hexagonal La2O3 (P-3m1), interstitial O next to interstitial O, charge -1, spin 1/2, about C1 symmetry, nucleus: La with 8 O at 2.34 to 2.87 Å, 2.71 Å from the atom with the most spin by HSE (remark: this charge is never the stable one; the isotropic part lacks core polarization) => isotropic ¹³⁹La hyperfine coupling a -20.3 MHz, axial ¹³⁹La hyperfine coupling b (A∥ = a + 2b) 2.02 MHz